Simulation summary

Formula & System & Method & Height of O above the clean surface's top atoms [Å] & Displacement of O from the lattice site [Å] & Distance from O to the nearest Ru [Å] & Bader charge of O [e] & Largest displacement of a host atom [Å] \\
\hline
substitutional O at a site 2.1 Å below the Ru(0001) surface & O moves off-site on relaxation & rev-vdW-DF2 & -3.04 & 0.98 & 1.98 & -0.82 & 0.08 \\